Task: estimate the r2SCAN+rVV10 result for a LiPd(10-11)/dimolybdenum carbide (101) junction.
Answer: work of interfacial separation 2.96 J/m², minimum interfacial distance 2.10 Å and work function difference (LiPd minus Mo2C) -0.34 eV